Computed values

thermal ALD cycle Mo(C6H6)2 / purge / H2O / purge for Mo on Mo(321), doses: 10 Pa for 2 s then 100 Pa for 10 s, with 5 s purges by a mean-field microkinetic model on optB88-vdW//rev-vdW-DF2 (worse than guessing on published processes) (remark: this model missed its lab check; every site acts as a step edge in the model; the precursor already loosens a ligand as it lands; the model has no sink for the precursor's carbon, so any that stays limits growth; saturation is unsure, as dense layers rebuild the surface; no growth of Mo, with solid MoO2 favoured; that may be false, as this functional puts deposition too far uphill) -> net number of Mo atoms deposited per unit area per cycle at 200 °C 0.096 atoms/nm²
thermal ALD of MoSi2 on Mo/Si-terminated tetragonal MoSi2(110) from Mo((CH3)3CN)2(N(CH3)2)2, then SiCl4, then H2, doses: 10 Pa for 2 s then 100 Pa for 10 s then 100 Pa for 10 s, with 5 s purges by a mean-field microkinetic model on rev-vdW-DF2 (worse than guessing on published processes) (remark: this model missed its lab check; growth from the precursor alone may be false; the model has no sink for the precursor's carbon, so any that stays limits growth; some by-products' volatility is assumed; saturation is unsure, as dense layers rebuild the surface; self-limited growth, off the film's composition, with solid Si3N4 favoured) -> net number of Mo atoms deposited per unit area per cycle at 400 °C 0.36 atoms/nm², net number of Si atoms deposited per unit area per cycle at 400 °C 0.14 atoms/nm²